First-principles data

InGeAs (Imm2, #44)
functional: r²SCAN+rVV10
mass density: 5.52 g/cm³
formation energy with respect to competing phases: 71 meV per atom
E_coh: 3.43 eV/atom
electronic DOS g(E_F): 0.00 per eV per atom

Ca2BeN2 (C2/m)
functional: DFT-r2SCAN
net spin moment: 0.00 μ_B/atom

LiMg2Ag2 (Cmcm, #63), (151) facet
functional: DFT-r2SCAN
work function Φ: 3.84 eV

Ra4Zr3TiO12 (P4/mmm, #123)
functional: DFT-r2SCAN
bulk modulus B_0: 162 GPa

Sc3Al2B2 (Cmmm, #65)
functional: DFT-r2SCAN
net spin moment: 0.00 μ_B/atom

CaCu5 (P6/mmm, #191), (11-21) facet
functional: DFT-r2SCAN
surface energy per unit area: 1.31 J m-2

ZrCoBe (Cmcm, #63)
functional: DFT-r2SCAN
formation enthalpy: -0.24 eV/atom

InAl2N3 (Cmc2_1, #36)
functional: DFT-r2SCAN
bulk modulus B_0: 186 GPa

AgZnInSe3 (I-42d, #122), (001) facet
functional: DFT-r2SCAN
surface energy per unit area: 0.44 J m-2

Ca3Ge2As4 (P2_1/c, #14)
functional: r²SCAN, of the electrons alone, at long wavelengths
linear birefringence: 0.216
optical refractive index: 3.220

Eu2AsI (R-3m, #166)
functional: DFT-r2SCAN
r2SCAN BTE mean free path Λ_50 at 50% thermal conductivity accumulation at 300 K: 24.5 nm
four-phonon contribution to the total scattering rate of heat-carrying phonons at 300 K (BTE, r2SCAN): 20.0 %

NiSiO3 (nickel metasilicate) (C2/c, #15)
functional: Boltzmann equation in the hybrid HSE06
remark: without scattering by spins
κ_L anisotropy (max/min) at 300 K from the HSE06 phonon BTE: 2.41
κ_L along the lowest-κ direction at 300 K (HSE06, BTE): 3.30 W/(m K)
orientation-averaged phonon thermal conductivity at 300 K calculated with the HSE06 hybrid functional: 5.08 W/(m K)